Simulation summary

compound & space group & system & theory & result \\
\hline
NaMnSe2 & I-4m2 & - & LDA+SOC & DOS within ~0.2 eV of EF 0.443 states/eV per atom; largest local spin magnetic moment μ_spin 3.544 μ_B; maximum absolute m_orb over all atomic sites 0.039 μ_B \\
tetragonal Pd2Au2Zn & I4/mmm, tetragonal & - & r²SCAN+SOC & DOS within ~0.2 eV of EF 0.255 states/eV per atom \\
hexagonal TiSTe & P-6m2, hexagonal & on the lattice of MoSTe & HSE06+D3(BJ) & DOS within ~0.2 eV of EF 0.517 states/eV per atom \\
tetragonal Sc3MoRu2 & P4/mmm, tetragonal & - & PBEsol & DOS within ~0.2 eV of EF 0.959 states/eV per atom; Voigt–Reuss–Hill shear modulus 44.54 GPa; Hill-averaged Young's modulus 120.8 GPa; elastic tensor component C11 219.7 GPa; elastic tensor component C12 122.8 GPa; elastic tensor component C13 104.8 GPa \\
monoclinic ZrWSe4 & P2/m, monoclinic & - & LDA (VWN) & DOS within ~0.2 eV of EF 0.581 states/eV per atom \\
Sr2IrO3 & Immm & on the lattice of Ba2IrO3 & r²SCAN-L & DOS within ~0.2 eV of EF 0.297 states/eV per atom \\
hexagonal TiAg3 & P6_3/mmc, hexagonal & +2% biaxial strain in the (0001) plane, other dimensions held & r2SCAN & DOS within ~0.2 eV of EF 0.728 states/eV per atom; electron spin polarization in an energy window around EF 36.01 %; largest local spin magnetic moment μ_spin 1.302 μ_B \\
tetragonal Co2PdPt5 & I4/mmm, tetragonal & -1.2% uniaxial strain along [001] & r2SCAN & DOS within ~0.2 eV of EF 0.775 states/eV per atom; electron spin polarization in an energy window around EF -19.08 %; largest local spin magnetic moment μ_spin 2.276 μ_B; uniaxial stress σ (positive in tension) -2.281 GPa \\